formula  space group  functional  calculated Eg (with SOC) [eV]
CaAuIn4  Cmcm, No. 63  r²SCAN  0.00
VPd4Pt3  Immm, No. 71  r²SCAN  0.00
SnSbSe3  P21/m, No. 11  HSE06  0.00
K4La6OsI14  P4/mnc, No. 128  r2SCAN+rVV10  0.06
Ca2PdAu  Fm-3m, No. 225  r²SCAN  0.00
BiSb7  Pm, No. 6  r2SCAN+rVV10  0.00
Bi3OSe3  P63/m, No. 176  HSE06  0.00
SbP2O6  Cmcm, No. 63  HSE06  0.00
VWIrPt  Pmmm, No. 47  r²SCAN  0.00
SrAuSbSe3  P21/m, No. 11  HSE06  0.00
Ag3ReI2Br6  C2/m, No. 12  r2SCAN+rVV10  0.00
Ba2Au2Al  C2/m, No. 12  r²SCAN  0.00